{"compound": "P2O5 (100) covered by MgS (100)", "method": "r2SCAN+rVV10 with HSE06 band edges", "Ev(MgS) - Ev(P2O5) [eV]": 5.52, "Ec(MgS) - Ec(P2O5) [eV]": 1.75}
{"compound": "P2/c ScTaO4(110) on Fm-3m PbS(110)", "method": "r2SCAN+rVV10 with HSE06 band edges", "Ev(ScTaO4) - Ev(PbS) [eV]": -3.44}